DFT results

Compound & Symmetry & Functional & Result \\
\hline
TlCsTe & No. 186 & PBE & ρ 5.36 g/cm3; energy relative to competing phases -1 meV atom⁻¹; cohesive energy E$_{c}$ 2.38 eV atom⁻¹ \\
IrTa & No. 123 & PBEsol, Reuss's bound at 300 K & PBEsol Reuss bulk modulus K$_{R}$ at 300 K 290 GPa \\
Y$_{2}$CSe & No. 166 & HSE06 & calculated band gap 0.4 eV \\
NiYbGeF & No. 129 & r2SCAN & volume per atom 15 Å^3/atom \\